Computed values

We ran r²SCAN on AgMg4La (space group Pmma) (remark: metallic, and in good metals electrons carry most of the heat) and found that its B/G ratio is 1.97, its longitudinal elastic wave velocity (v_l) is 4.46 km/s, its transverse acoustic velocity is 2.45 km/s, its mean sound velocity v_m is 2.73 km/s, its Debye temp. is 279 K and its κ_L,min is 0.61 W/(m K).
We ran r²SCAN on SrBa2Ge6 (space group Immm) (remark: metallic, and in good metals electrons carry most of the heat) and found that its B/G ratio is 2.05, its longitudinal elastic wave velocity (v_l) is 3.53 km/s, its transverse acoustic velocity is 1.92 km/s, its mean sound velocity v_m is 2.14 km/s, its Debye temp. is 204 K and its κ_L,min is 0.42 W/(m K).
When Ru6YAs4 (space group P-6m2) is calculated with r²SCAN (remark: metallic, and in good metals electrons carry most of the heat), the B/G ratio is 2.14, the longitudinal elastic wave velocity (v_l) is 6.00 km/s, the transverse acoustic velocity is 3.22 km/s, the mean sound velocity v_m is 3.59 km/s, the Debye temp. is 431 K and the κ_L,min is 1.1 W/(m K).
When Al2Ir2CrTi2Mg (space group P-4m2) is calculated with r²SCAN (remark: metallic, and in good metals electrons carry most of the heat), the B/G ratio is 1.79, the longitudinal elastic wave velocity (v_l) is 5.93 km/s, the transverse acoustic velocity is 3.36 km/s, the mean sound velocity v_m is 3.73 km/s, the Debye temp. is 455 K and the κ_L,min is 1.2 W/(m K).
We ran r²SCAN on Al3Pd2Sc2 (space group C2/m) (remark: metallic, and in good metals electrons carry most of the heat) and found that its B/G ratio is 2.18, its longitudinal elastic wave velocity (v_l) is 5.94 km/s, its transverse acoustic velocity is 3.17 km/s, its mean sound velocity v_m is 3.54 km/s, its Debye temp. is 406 K and its κ_L,min is 1.0 W/(m K).
When monoclinic MnZnLa2O6 is calculated with r2SCAN+U, the B/G ratio is 2.20, the longitudinal elastic wave velocity (v_l) is 6.16 km/s, the transverse acoustic velocity is 3.28 km/s, the mean sound velocity v_m is 3.66 km/s, the Debye temp. is 478 K and the κ_L,min is 1.4 W/(m K).
When AuSr2P (space group Fm-3m) is calculated with r2SCAN+rVV10, the B/G ratio is 1.66, the longitudinal elastic wave velocity (v_l) is 3.81 km/s, the transverse acoustic velocity is 2.20 km/s, the mean sound velocity v_m is 2.44 km/s, the Debye temp. is 245 K and the κ_L,min is 0.52 W/(m K).
When Cs2LiLuSb2 (space group Ibam) is calculated with r2SCAN+rVV10, the B/G ratio is 2.12, the longitudinal elastic wave velocity (v_l) is 2.57 km/s, the transverse acoustic velocity is 1.38 km/s, the mean sound velocity v_m is 1.54 km/s, the Debye temp. is 137 K and the κ_L,min is 0.26 W/(m K).
When Al4AuPt3Ca2 (space group P-4m2) is calculated with r²SCAN (remark: metallic, and in good metals electrons carry most of the heat), the B/G ratio is 5.03, the longitudinal elastic wave velocity (v_l) is 4.01 km/s, the transverse acoustic velocity is 1.59 km/s, the mean sound velocity v_m is 1.80 km/s, the Debye temp. is 201 K and the κ_L,min is 0.56 W/(m K).
We ran r²SCAN on IrMo5Ta6 (space group Immm) (remark: metallic, and in good metals electrons carry most of the heat) and found that its B/G ratio is 2.27, its longitudinal elastic wave velocity (v_l) is 5.20 km/s, its transverse acoustic velocity is 2.74 km/s, its mean sound velocity v_m is 3.06 km/s, its Debye temp. is 358 K and its κ_L,min is 0.92 W/(m K).
We ran r²SCAN on SnTiO4 (space group I-4m2) and found that its B/G ratio is 3.62, its longitudinal elastic wave velocity (v_l) is 7.11 km/s, its transverse acoustic velocity is 3.19 km/s, its mean sound velocity v_m is 3.60 km/s, its Debye temp. is 461 K and its κ_L,min is 1.4 W/(m K).
When MnTi6Te2 (space group P-62m) is calculated with r²SCAN (remark: metallic, and in good metals electrons carry most of the heat), the B/G ratio is 2.13, the longitudinal elastic wave velocity (v_l) is 5.44 km/s, the transverse acoustic velocity is 2.92 km/s, the mean sound velocity v_m is 3.26 km/s, the Debye temp. is 373 K and the κ_L,min is 0.93 W/(m K).
When Mg2Pd3As (space group R-3m) is calculated with r²SCAN (remark: metallic, and in good metals electrons carry most of the heat), the B/G ratio is 2.99, the longitudinal elastic wave velocity (v_l) is 4.86 km/s, the transverse acoustic velocity is 2.34 km/s, the mean sound velocity v_m is 2.63 km/s, the Debye temp. is 306 K and the κ_L,min is 0.81 W/(m K).
When ZnWN2 (space group P63/mmc) is calculated with r²SCAN, the B/G ratio is 2.30, the longitudinal elastic wave velocity (v_l) is 6.25 km/s, the transverse acoustic velocity is 3.28 km/s, the mean sound velocity v_m is 3.67 km/s, the Debye temp. is 510 K and the κ_L,min is 1.6 W/(m K).
We ran r²SCAN on Zn2BaF6 (space group P-31m) and found that its B/G ratio is 3.05, its longitudinal elastic wave velocity (v_l) is 4.59 km/s, its transverse acoustic velocity is 2.19 km/s, its mean sound velocity v_m is 2.46 km/s, its Debye temp. is 295 K and its κ_L,min is 0.80 W/(m K).
When BaSb (space group P-62m) is calculated with r2SCAN+rVV10, the B/G ratio is 2.04, the longitudinal elastic wave velocity (v_l) is 3.22 km/s, the transverse acoustic velocity is 1.75 km/s, the mean sound velocity v_m is 1.95 km/s, the Debye temp. is 166 K and the κ_L,min is 0.31 W/(m K).